Calculated properties

## monoclinic HfO₂(1̄11) hydroxylated to 2.3 bridged and 2.3 terminal OH groups/nm², O atom (in ClOS; bonded to S, and to Hf of the surface) of reacted SOCl2 (split into ClOS (on Hf and O) and Cl (on Hf)), adsorbed at an areal density of 0.76/nm²
PBEsol ΔSCF on r2SCAN+rVV10 geometries results
remark: not checked against measurements; other products may be lower
O 1s BE shift (reference: O attached to S in SOCl₂ vapor): -1.36 eV

## tetragonal BaTiO₃(001) thin film (space group P4mm) with aluminum (001) top and bottom electrodes shorted together, 16 cation planes thick, ending in TiO2 below and BaO above, fcc Al strained to fit the film, abrupt single-domain model, polarized toward the top interface, polarity named as it started, planes counted from the interface that the polarization points away from
r2SCAN+rVV10 results
remark: not checked against measurements; the film lost most of its polarization as it relaxed; an electrode reconstructed
out-of-plane polar cation–anion displacement in cation layer 13: -0.16 Å
out-of-plane polar cation–anion displacement in cation layer 14: -0.17 Å
out-of-plane polar cation–anion displacement in cation layer 15: -0.20 Å
out-of-plane polar cation–anion displacement in cation layer 16: -0.53 Å

## α-Al₂O₃ (R3̄c, rhombohedral), Naᵢ defect, q = +1, defect density 1×10²⁰ cm⁻³, without phonon-carrier scattering, orientational average
HSE06 (partly with r2SCAN force constants) + T-matrix and Boltzmann transport results
remark: the same calculation in r2SCAN missed its lab check on dopants that give free carriers; the defect's scattering is probably a little low
reduction in lattice thermal conductivity at 300 K: 13 %
thermal resistivity increment ΔW (300 K): 4.1 m K/kW

## L12 Zn₃Nb (Pm3̄m, cubic), J ⟂ [100] within the (001) surface plane, single crystal, Fuchs-Sondheimer-type diffuse surfaces with p = 0
r2SCAN + a Boltzmann size-effect model results
remark: not checked against measurements; its bulk resistivity comes from a calculation that missed its lab check
resistivity of a 5 nm wide square wire at 295 K: 44.2 uOhm cm
resistivity of a 10 nm wide square wire at 295 K: 27.7 uOhm cm
resistivity of a 20 nm wide square wire at 295 K: 19.2 uOhm cm

## V_O defect in the interface region of Al₂O₃ on Ge(001), 3.4 Å into amorphous Al₂O₃ from interface 2, the lower (001) face of Ge against Al₂O₃, site bonded to 3 Al
HISS results
remark: one site in one model; one charge is only metastable; a nearby site is lower; a lower state of another sort isn't counted; includes a wider rearrangement of the stack; not converged with the cell's size; the same calculation in HSE06 missed its lab check
(+1/0) charge transition level above the Ge VBM: 1.03 eV

## decomposition of adsorbed Al(Me-amd)(C₂H₅)₂ to surface-bound Al(Me-amd)(C₂H₅) and C₂H₅ fragments over Al/Sc-terminated Al₃Sc(111), Me-amd: N,N'-dimethylacetamidinate
RPBE//rev-vdW-DF2 results
remark: this method puts whole depositions too far uphill
reaction energy with each species adsorbed separately: -0.44 eV

## amorphous oxide with a metal composition of In:Ga:Zn = 1:3:6, 15 O atoms (those within 4 Å of the defect) at an O vacancy holding two H (charge 0; as two H on metals; the missing O was bonded to 1 In, 1 Ga and 1 Zn; nearest metals Ga at 2.2 Å, Zn at 2.2 Å, In at 2.3 Å, Zn at 3.3 Å and Zn at 3.5 Å)
r2SCAN meta-GGA results
remark: not checked against measurements; a learned potential made the glass
average O 1s XPS binding-energy shift (initial-state approximation, referenced to the same atoms without the defect): -0.04 eV

## freestanding (001) film of orthorhombic TiO₂ (brookite, space group Pbca) with a thickness of 6 cation layers, indexing cell 9.2 Å × 5.4 Å × 5.1 Å, HF uptake of 5 per 50 Å² per side
PBEsol on r2SCAN+rVV10 geometries results
remark: not checked against measurements; these methods wrongly put other TiO2 phases below rutile
E − E(bulk P42/mnm rutile + free HF) at 0 K: -319.7 meV per cation
parent-crystal energy referenced to the bulk P42/mnm rutile phase: -41.9 meV per cation

## the gas-phase dissociative electron attachment e⁻ + PdI → Pd + I⁻
B2GP-PLYP-D3(BJ)//ωB97X-D3(BJ) results
remark: not checked against measurements; includes a large, rough spin-orbit shift
thermochemical threshold E_th(0 K): -0.93 eV

## breakdown of IrO(CH₂CHCHCH₂) already adsorbed on iridium (211) into IrO* and CH₂CHCHCH₂*
rev-vdW-DF2 results
remark: this method missed its lab check; the barrier may be far too high, as the path may not begin at the reactant's lowest pose
activation energy from the adsorbed reactant: 0.50 eV

## interstitial F in non-crystalline InGaZnO₄, fluoride site at q = -1, bond lengths F–Zn 2.02 and 2.06 Å, F–In 2.31 Å, E_F at the CBM, relative to ½F₂
DD-PBE0 results
remark: a learned potential made the glass; not checked against measurements; one site in one model
ΔE_f (charge -1): -3.47 eV

## Si–Ge bond oxidation in Si(GeH₃)₂(OH)-GeH₃ (SiGe cluster model) by aqueous H₂O₂, extra explicit H2O: 3, etchant: 1 mol/L, reaction type: multistep oxidation
r2SCAN-D4/SMD//B3LYP-D4 results
remark: this method missed its lab check; in ωB97M-V/SMD it lies below a neighboring minimum, so is no barrier from that side
first transition-state free energy with respect to infinitely separated reactants (silicon–oxygen bond formation and hydrogen transfer, 25 °C): 59.6 kJ mol⁻¹

## Pt in place of one Ti atom 4.0 Å below the Al-terminated Al3Ti(110) surface
rev-vdW-DF2 results
remark: this method missed its lab check on pure metals
substitutional formation energy E_form (Pt supplied by solid platinum, Ti removed to solid titanium): -0.36 eV

## Ti(CH3CH(CH3)O)(CH3C(CH3)O) adsorbed on Si/Ti-terminated C54-TiSi2(131) (axes a < b < c)
optB88-vdW//rev-vdW-DF2 results
remark: the same calculation in rev-vdW-DF2 missed its lab check
E_form using solid Ti and CH₄, H₂O and H₂ gases as references: -0.65 eV

## oxygen vacancy with 2 incorporated hydrogen atoms near the interface of amorphous HfO₂ on amorphous In₂O₃, in the amorphous In₂O₃, 2.4 Å away from interface 1
HISS results
remark: one site in one model; the glass itself may hold the carrier; the passivant doesn't stay bonded at the defect; a nearby site is lower; a lower state of another sort isn't counted; the same calculation in HSE06 missed its lab check
ε(+4/+2) − E_VBM, a-In₂O₃: 2.73 eV

## dissociative electron attachment to gas-phase SiFCl₂Br yielding SiCl₂Br⁻ + F
ωB97M-V//ωB97X-D3(BJ) results
remark: not checked against measurements
thermochemical threshold E_th(0 K): 3.47 eV

## Hf₀.₅Zr₀.₅O₂:Ge (Pca2₁, Ge on 6.25% of cation sites), (001) film, in-plane biaxial strain -2%, a single quasi-random Hf₁₅Zr₁₅Ge₂O₆₄ configuration
r2SCAN+rVV10 results
remark: not checked against measurements
mean static dielectric constant at fixed strain: 22.0
film k value (static, out-of-plane, fixed strain): 25.1
⟨ε_∞⟩: 4.87
ε_aa(0) at fixed strain, a being the long axis: 18.3
static relative permittivity ε_r along the b axis at constant strain: 22.7
static dielectric constant along the polar c axis at fixed strain: 25.1

## CH₃N(C)CH₂CH₂NC on Al/Co-terminated CoAl(110)
rev-vdW-DF2 results
remark: this method missed its lab check
formation energy relative to CH₄(g), NH₃(g) and H₂(g): 4.86 eV

## the gas-phase reaction AlCl2(NH2) → AlCl(NH2) + Cl
PBE0-D3(BJ) results
d(Al-Cl) to the leaving ligand in the reactant: 2.081 Å
total WMBO to the leaving ligand: 0.94
relaxed bond stiffness (inverse compliance) of the bond being cleaved: 270 N/m
QTAIM charge of the leaving ligand in the reactant: -0.82 e
unrelaxed electronic dissociation energy: 491 kJ mol⁻¹

## substitutional N on the O site in amorphous In-Ga-O (In:Ga = 2:1), site: O, original bond lengths: O–Ga 1.92 and 1.93 Å, O–In 2.12 and 2.17 Å
HISS results
remark: a learned potential made the glass; not checked against measurements, and a related check on crystals missed; a single hole may be bound too weakly; one site in one model
donor level (+1/0) below E_c: 0.91 eV
acceptor level (0/-1) below E_c: 1.65 eV
donor level (+1/0) above E_v: 2.57 eV
acceptor level (0/-1) above E_v: 1.82 eV

## Si(111), with one H on each top Si atom, etch step (*Si)SiH2F + HF(g) → *SiH + SiH2F2(g) (HF breaking the last Si-Si back bond), 1.15 nm² cell
RPBE//r2SCAN+rVV10 results
remark: r2SCAN+rVV10 missed its lab check on barriers
reaction barrier with respect to the adsorbed reactant: 1.50 eV
energy of the transition state relative to the isolated reactants: 1.42 eV
backward barrier from the adsorbed product state: 2.70 eV

## cyclo[CCHCH₂CH₂CHCHCHCH] ring adsorbed on Si-terminated IrSi(011) (b < a < c setting)
RPBE//rev-vdW-DF2 results
remark: the same calculation in rev-vdW-DF2 missed its lab check
E_f (vs. CH₄(g), H₂(g)): 10.62 eV

## a-HfO₂-coated a-SiO₂, added F atom (bonded to 3 Hf at 2.09 to 2.60 Å; 1.6 Å into the amorphous HfO2 from the interface) at an O vacancy with added F (charge -1; 1.6 Å into the amorphous HfO2 from the interface) in a stack
HSE06 ΔSCF results
remark: atoms' shifts narrowly missed their lab check; one small model of the interface; includes a wider rearrangement of the stack; atoms move off their sites
F 1s core-level binding energy referenced to the a-HfO₂ VBM (calibrated against one experimental line): 682.13 eV

## the aqueous oxidation of the Si-Si bond of Si(OH)3-SiH3 (a cluster model of silicon) by H2O2, 3 further explicit waters, etchant at 1 mol/L, multistep oxidation
PBE0-D3(BJ)/SMD//B3LYP-D4 results
remark: this method missed its lab check
free energy of the pre-reaction complex with respect to the isolated reactants at 25 °C: 14.7 kJ mol⁻¹
Gibbs free energy of the first intermediate (adduct) relative to the separated reactants at 25 °C: 67.1 kJ mol⁻¹
ΔG of the second intermediate vs. separated reactants (adduct, 25 °C): 59.9 kJ mol⁻¹
Gibbs energy of the third transition state relative to the separated reactants (Si-O forms, Si-Si breaks, O-O breaks and 2 H transfers, 25 °C): 88.9 kJ/mol
relative Gibbs energy of the post-reaction complex (25 °C, separated reactants as zero): -515.3 kJ mol⁻¹

## isolated neutral Li–Ga atom pair, Φ = V/V_C, with V_C the bare-nucleus Coulomb repulsion, lowest electronic state found
scalar-relativistic r2SCAN results
remark: not checked against measurements
screening function φ(0.7 Å): 0.0394
screening function φ(0.8 Å): 0.0277
screening function φ(0.9 Å): 0.0199
screening function φ(1 Å): 0.0147
screening function φ(1.1 Å): 0.0110
screening function φ(1.2 Å): 0.00836

## beryllium- and titanium-codoped wurtzite AlN, with 8.33% and 8.33% of cation sites occupied, respectively, stress-free, Al₄₀Be₄Ti₄N₄₈ SQS supercell, one configuration
r2SCAN+rVV10 results
ECN of N: 4.0
mean bond length of nitrogen atoms: 1.885 Å

## gas-phase bond fission of SiH₂(NiPr₂) yielding SiH(NiPr₂) + H
B2GP-PLYP-D3(BJ)//ωB97X-D3(BJ) results
remark: not checked against measurements
BDE(0 K): 2.11 eV

## α-cristobalite SiO₂ (101) with silanol number α_OH = 4.9 nm⁻² (single silanols), Cl atom (in Cl4W; bonded to W; Cl-W 2.25 Å; one of 2 alike) of the adsorbed product of the step O-H* + WCl5 → O-WCl4* + HCl, adsorbed at an areal density of 0.61/nm²
r2SCAN+rVV10 results
remark: the product may have lower forms
height above the topmost non-hydrogen atom of the adsorbate-free surface: 2.4 Å

## 2×1-reconstructed (100) face of germanium with one hydrogen atom chemisorbed on every dimer atom, band of the antisymmetric C-H stretch of CH3 bonded to N (2 modes per cell) at the reacting site after the step Ge-H* + SiMe3(NMe2) → Ge-NMe2* + SiHMe3, 1.3 nm² supercell
rev-vdW-DF2 results
remark: not checked against measurements; the product may have lower forms
integrated IR absorption intensity per cell, polarised along the surface normal: 9.5 km/mol

## dissociation of H from adsorbed SiHOC(CH₃)(CHC(CH₃)(O)), leaving SiOC(CH₃)(CHC(CH₃)(O))* with H* also adsorbed, on the Co/Si-terminated (100) facet of CoSi
optB88-vdW//rev-vdW-DF2 results
remark: the same calculation in rev-vdW-DF2 missed its lab check
activation energy from the adsorbed reactant: 0.44 eV

## rutile SnO2 (P42/mnm), interstitial Ru
HSE06 hybrid DFT results
remark: this charge state isn't settled
r_min(Ru–O), charge state q = +4: 1.94 Å
r_min(Ru–O), charge state q = +3: 2.00 Å
r_min(Ru–O), charge state q = +2: 2.03 Å

## reaction 8 AlH3(N(CH3)3)(g) + TaI5(g) → Al3Ta(s) + 5 AlH2I(g) + 8 N(CH3)3(g) + 7 H2(g)
ωB97M(2) with measured sublimation enthalpies and rev-vdW-DF2's formation energy of the solid results
remark: the same calculation in ωB97M-V missed its lab check
reaction enthalpy ΔH at T = 298 K: 2.50 eV